Q: What does r2SCAN-D4/SMD//B3LYP-D4 give for H₂O₂ + SiH(GeH₃)₂(SiH₃) → H₂O + SiH(GeH₃)₂(OSiH₃) (in water) (undissociated molecules at 1 mol/L in pure water, no explicit solvent) (remark: checked against only a few measurements)?
A: The change in Gibbs energy on reaction at 25 °C is -468.0 kJ mol⁻¹.

Task: estimate the DLPNO-CCSD(T)/CBS//B3LYP-D4 plus ωB97M-V/SMD solvation result for the conversion of In(OH)₂(OInF₂(H₂O))(H₂O) into InF₂(OH)(H₂O) and In(OH)₃(H₂O) by reaction with H₂O in water (undissociated molecules at 1 mol/L in pure water, no explicit solvent) (remark: checked against only a few measurements).
Answer: change in Gibbs energy on reaction at 25 °C 40.7 kJ mol⁻¹